First-principles data

According to ωB97M-V/SMD//B3LYP-D4, Si-C bond rupture in the SiF3-CH2OH model cluster by F⁻(aq), representing a pristine or plasma-processed low-k film (1 M etchant, 3 more waters treated explicitly, associative channel) (remark: this method missed its lab check) has a gas-phase electronic energy term in the Gibbs free energy barrier ΔG‡ at 25 °C of 155.8 kJ mol⁻¹, an implicit solvation term in ΔG‡ (25 °C) of -29.3 kJ mol⁻¹, a zero-point energy contribution to the Gibbs free energy of activation at 25 °C of -7.7 kJ mol⁻¹, a ΔH_therm contribution to ΔG‡(25 °C) of -4.8 kJ mol⁻¹ and a −TΔS‡ at 25 °C of 10.9 kJ mol⁻¹. According to ωB97M-V/SMD//B3LYP-D4, the rupture of the Si–N linkage upon H2PO4⁻ attack on Si(NH2)2F–NHSiH3 (a molecular model of silicon nitride) in aqueous media (1 M etchant, 3 more waters treated explicitly, associative channel) (remark: this method missed its lab check; probably overstates the barrier, as another protonated group would leave first; rough, as its top isn't a saddle; B3LYP-D4 and ωB97M-V disagree, so the saddle may be misplaced; ωB97M-V's Si-N barriers are far below those from measured etch rates) has a gas-phase electronic energy term in the Gibbs free energy barrier ΔG‡ at 25 °C of 171.2 kJ mol⁻¹, an implicit solvation term in ΔG‡ (25 °C) of -84.0 kJ mol⁻¹, a zero-point energy contribution to the Gibbs free energy of activation at 25 °C of -16.2 kJ mol⁻¹, a ΔH_therm contribution to ΔG‡(25 °C) of 1.7 kJ mol⁻¹ and a −TΔS‡ at 25 °C of -7.4 kJ mol⁻¹. At the ωB97M-V/SMD//B3LYP-D4 level, Ge–H bond cleavage in the germanium cluster model GeH2(GeH3)-H by NH2O⁻ in aqueous solution (1 M etchant, 3 more waters treated explicitly, associative channel) (remark: this method missed its lab check; ωB97M-V's barriers for Ge and SiGe are far above those from measured etch rates) shows a gas-phase electronic energy term in the Gibbs free energy barrier ΔG‡ at 25 °C of 110.2 kJ mol⁻¹, an implicit solvation term in ΔG‡ (25 °C) of -27.6 kJ mol⁻¹, a zero-point energy contribution to the Gibbs free energy of activation at 25 °C of -9.6 kJ mol⁻¹, a ΔH_therm contribution to ΔG‡(25 °C) of 2.6 kJ mol⁻¹ and a −TΔS‡ at 25 °C of 44.4 kJ mol⁻¹. At the ωB97M-V/SMD//B3LYP-D4 level, the aqueous cleavage of the Ge-Ge bond of GeH2(OH)-GeH3 (a cluster model of germanium) by water (helped by NH3) (3 further explicit waters, etchant at 1 mol/L, associative path) (remark: this method missed its lab check; ωB97M-V's barriers for Ge and SiGe are far above those from measured etch rates) shows a gas-phase electronic energy term in the Gibbs free energy barrier ΔG‡ at 25 °C of 65.9 kJ mol⁻¹, an implicit solvation term in ΔG‡ (25 °C) of 0.2 kJ mol⁻¹, a zero-point energy contribution to the Gibbs free energy of activation at 25 °C of -3.0 kJ mol⁻¹, a ΔH_therm contribution to ΔG‡(25 °C) of -2.1 kJ mol⁻¹ and a −TΔS‡ at 25 °C of 56.0 kJ mol⁻¹.